Formula & Symmetry & Method & Bulk over shear modulus & Longitudinal sound speed [km/s] & Transverse sound speed [km/s] & Mean sound speed [km/s] & Debye temperature [K] & Minimum lattice thermal conductivity [W/(m K)] \\
\hline
C$_{9}$H$_{11}$ClCuN$_{6}$ & Pmn2$_{1}$ & r2SCAN+rVV10 & 2.38 & 3.97 & 2.06 & 2.31 & 316 & 0.95 \\